tetragonal Tl2AsBi (space group I-42d), same cell size and shape as In2AsBi
functional: DFT-PBEsol
average DOS within approximately ±0.2 eV of the Fermi level: 0.131 states/eV per atom

hexagonal LaCuPb (space group P63mc), under biaxial strain of -0.75% in the (10-10) plane
functional: DFT (r2SCAN)
average DOS within approximately ±0.2 eV of the Fermi level: 0.189 states/eV per atom
E_strained − E_unstrained: 0.993 meV/atom
average in-plane stress (σxx + σyy)/2 (tensile > 0): -0.842 GPa

1T-NbS2
functional: DFT (LDA)
average DOS within approximately ±0.2 eV of the Fermi level: 0.573 states/eV per atom
Fermi velocity averaged over the Fermi surface: 4.632 10⁵ m/s

orthorhombic RuIrO4 (space group Cmmm), +2% uniaxial strain parallel to [010]
functional: optB88-vdW
average DOS within approximately ±0.2 eV of the Fermi level: 0.495 states/eV per atom
E_strained − E_unstrained: 5.541 meV/atom
uniaxial tensile stress (negative in compression): 8.109 GPa

hexagonal PtZn2Ge (space group P63/mmc), under biaxial strain of -1.5% in the (0001) plane
functional: DFT (r2SCAN)
average DOS within approximately ±0.2 eV of the Fermi level: 0.184 states/eV per atom
E_strained − E_unstrained: 7.709 meV/atom
average in-plane stress (σxx + σyy)/2 (tensile > 0): -5.283 GPa

NiAs-type TiTe (space group P63/mmc), at 4.5 GPa
functional: DFT (LDA)
average DOS within approximately ±0.2 eV of the Fermi level: 0.662 states/eV per atom
Fermi velocity averaged over the Fermi surface: 2.099 10⁵ m/s

tetragonal Nb4Ag (space group I4/m)
functional: DFT-PBEsol
average DOS within approximately ±0.2 eV of the Fermi level: 0.950 states/eV per atom
G_Hill: 53.02 GPa
Hill-averaged Young's modulus: 143.7 GPa
elastic constant C11: 233.3 GPa
elastic constant C12: 120.5 GPa
elastic constant C13: 138.5 GPa

trigonal BaLaPd2P2 (space group P-3m1), under biaxial strain of -2.4% in the (0001) plane
functional: vdW-DF-cx
average DOS within approximately ±0.2 eV of the Fermi level: 0.275 states/eV per atom

tetragonal Mn3FeNi2 (space group P4/mmm)
functional: DFT (r2SCAN)
average DOS within approximately ±0.2 eV of the Fermi level: 0.435 states/eV per atom
spin polarisation near the Fermi level: -49.74 %
maximum atom-resolved spin moment: 3.713 μ_B

monoclinic Ag5Cu3 (space group P2/m), under biaxial strain of +1.6% in the (001) plane
functional: hybrid DFT (HSE06)
average DOS within approximately ±0.2 eV of the Fermi level: 0.251 states/eV per atom

monoclinic W3Ta7 (space group C2/m), same cell size and shape as Nb3Ta7
functional: DFT (LDA)
average DOS within approximately ±0.2 eV of the Fermi level: 1.038 states/eV per atom

tetragonal VCrPt6 (space group P4/mmm), under biaxial strain of +0.75% in the (001) plane
functional: hybrid DFT (HSE06)
average DOS within approximately ±0.2 eV of the Fermi level: 0.525 states/eV per atom
spin polarisation near the Fermi level: 39.98 %
maximum atom-resolved spin moment: 3.553 μ_B
E_strained − E_unstrained: 1.353 meV/atom
average in-plane stress (σxx + σyy)/2 (tensile > 0): 2.055 GPa

orthorhombic Zn2SeTe (space group Pmmn)
functional: OFR2
average DOS within approximately ±0.2 eV of the Fermi level: 0.305 states/eV per atom

tetragonal YSc2InC (space group P4/mmm)
functional: LAK
average DOS within approximately ±0.2 eV of the Fermi level: 0.127 states/eV per atom

CoCuBi (space group F-43m)
functional: DFT-PBEsol
average DOS within approximately ±0.2 eV of the Fermi level: 0.906 states/eV per atom
Fermi velocity averaged over the Fermi surface: 4.309 10⁵ m/s
spin polarisation near the Fermi level: -24.47 %
maximum atom-resolved spin moment: 0.760 μ_B

SiSn (space group P63/mmc)
functional: WC
average DOS within approximately ±0.2 eV of the Fermi level: 0.514 states/eV per atom
Fermi velocity averaged over the Fermi surface: 10.48 10⁵ m/s